Computed values

formula, space group, case, method, density of states N(E) averaged over approximately E_F ± 0.2 eV [states/eV per atom]
V5Cr4Ni, P4/mmm, "(110) surface, 6.1 Å film", BLYP, 1.354